Crystal & Case & Method & Remark & Result \\
\hline
a free-standing (100) film of 6 cation layers cut from antipolar orthorhombic (Pbca) Hf0.5Zr0.5O2 & indexed on a 10.0 × 5.2 × 5.1 Å cell, Hf and Zr in alternate planes, with 3 H2O taken up on each face per 27 Å² cell & r2SCAN+rVV10 & not checked against measurements; some molecules are loosely bound and turn easily; sensitive to the arrangement of H & bulk-referenced out-of-plane strain between cation planes 1 and 2 (labeled from the higher-vacuum-level side) -0.2 %; bulk-referenced out-of-plane strain between cation planes 2 and 3 (labeled from the higher-vacuum-level side) -0.1 %; bulk-referenced out-of-plane strain between cation planes 3 and 4 (labeled from the higher-vacuum-level side) 0.1 %; bulk-referenced out-of-plane strain between cation planes 4 and 5 (labeled from the higher-vacuum-level side) -0.1 %; bulk-referenced out-of-plane strain between cation planes 5 and 6 (labeled from the higher-vacuum-level side) -0.4 % \\
gas-phase reaction B(OMe)3 → BH(OMe)2 + HCHO & - & transition-state theory on r2SCAN-D4//PBE0-D3(BJ) & not checked against measurements & log10 k_uni (s⁻¹) in the high-pressure limit at 200 °C -19.4; log10 k_uni (s⁻¹) in the high-pressure limit at 300 °C -13.6; log10 k_uni (s⁻¹) in the high-pressure limit at 400 °C -9.5 \\
gas-phase dissociative ionization e⁻ + Si(OMe)(OEt) → Si(OEt) + OCH3⁺ (rearranged) + 2 e⁻ & - & PBE0-D3(BJ)//ωB97X-D3(BJ) & not checked against measurements & thermochemical onset at 0 K 11.87 eV \\
amorphous indium gallium zinc oxide with an atomic ratio of In:Ga:Zn = 2:1:2 & O atom (bonded to 3 In; 2.98 Å from the defect) at interstitial H (charge -1; as H on metal; nearest metals Zn at 1.8 Å, In at 1.8 Å, Zn at 3.0 Å, Ga at 3.0 Å and In at 3.0 Å) & r2SCAN meta-GGA & not checked against measurements; a learned potential made the glass; usually not the lowest form at this charge; includes a lasting rearrangement of the glass; without the cell's charged background, about 0.2 eV higher per unit of positive charge; with the core hole its sign may differ & O 1s XPS binding energy shift (initial-state approximation) referenced to the mean of all O sites in the defect-free film -0.64 eV; initial-state O 1s core-level binding energy shift relative to the same atom in the defect-free structure -0.26 eV \\
Rh(CH3C(O)CHC(CH2)O)(C2H4)2(ads) → Rh(C2H4)2(ads) + CH3C(O)CHC(CH2)O(ads) on Rh(211) & - & harmonic transition-state theory on optB88-vdW//rev-vdW-DF2 & the same calculation in rev-vdW-DF2 missed its lab check on barriers; a pose with a barely broken bond is lower & log10 of the reverse rate constant in s⁻¹ at 300 °C, per site at unit coverages 3.0 \\
reaction SiH2(NH2)2(g) + e⁻ → SiH(NH2)2⁺(g) + H(g) + 2e⁻ & - & CCSD(T)//ωB97X-D3(BJ) & not checked against measurements & thermochemical onset at 0 K 9.82 eV \\
the reaction Ru(EtCp)(dmpd)* → Ru(cyclo[C(CHCH3)CHCHCHCH])(dmpd)* + H* on Ru(0001) precovered with 5.0 H per nm² & 1.59 nm² cell, dmpd: 2,4-dimethylpentadienyl & optB88-vdW//rev-vdW-DF2 & the same calculation in rev-vdW-DF2 missed its lab check on clean surfaces' barriers; the search may have missed a lower arrangement of the layer & forward activation barrier from the adsorbed reactant 0.44 eV; transition-state energy relative to that on the clean surface, both referenced to the gas phase 0.05 eV \\
AlF3(ads) on W(110) & - & r2SCAN+rVV10//rev-vdW-DF2 & the same calculation in rev-vdW-DF2 missed its lab check & energy of adsorption (negative = exothermic) -2.36 eV; E_form (ref. Al(s), HF(g), H2(g)) -6.15 eV \\